First-principles data

When an O atom (bonded to 2 Ga and 2 Zn; 3.59 Å from the defect) at interstitial H (charge -1; as a hydroxyl; nearest metals Zn at 2.3 Å, Ga at 2.5 Å, Zn at 2.8 Å, Ga at 2.9 Å and Ga at 3.2 Å) in am-InGaZnO$_4$ is calculated with r²SCAN (remark: such values missed their lab check; a learned potential made the glass; it may ionize in a larger cell; metals trap two of the electrons, and in HSE06 such forms are almost never as stable as charge +1; includes a lasting rearrangement of the glass), the ¹⁷O quadrupole coupling C_Q (eQV_zz/h) is -2.78 MHz and the η (EFG) is 0.17.